First-principles data

SnF4 on clean Cu(111), 1.14 intact molecules per nm² by r2SCAN+rVV10 (remark: partly dissociated, with a bond stretched by over 18%) → length of the shortest adsorbate-to-surface F-Cu bond 2.01 angstrom, largest adsorption-induced change in Sn-F bond length 0.340 angstrom
F2 adsorbed on bare Cu2O(111), coverage 0.81 per nm², reacted: split into 2 × F (on Cu), 1 F-F bond opened by r2SCAN+rVV10 (remark: the gap nearly closes, so it's sensitive to the cell and method; distant slab atoms move, so it may depend on the cell's size; the surface is metastable, as it has a lower form) → length of the shortest adsorbate-to-surface F-Cu bond 1.80 angstrom